With PBEsol on HSE06 geometries, we obtain for the Cd–Cd complex (Cd(Ga)–Cd(Ga)) in zinc blende GaP (charge -1, spin 1/2, about C2v symmetry, nucleus: P with 4 Ga at 2.36 to 2.37 Å, 7.72 Å from the atom with the most spin, mean of 2 alike) (remark: the isotropic part lacks core polarization; in a test radical the isotropic part was over 25% off the all-electron value) an isotropic ³¹P hyperfine coupling a of 13.8 MHz and an axial ³¹P hyperfine coupling b (A∥ = a + 2b) of 11.6 MHz.

Calculations on the P–vacancy complex (P(In)–V(In)) in zinc blende InP in F-43m (charge 0, spin 1/2, about Cs symmetry, nucleus: P with 4 In at 2.56 to 2.58 Å, 4.07 Å from the atom with the most spin, mean of 2 alike) with HSE06 (remark: a lower, rearranged state exists; the isotropic part lacks core polarization) yield an isotropic ³¹P hyperfine coupling a of 34.1 MHz and an axial ³¹P hyperfine coupling b (A∥ = a + 2b) of 14.9 MHz.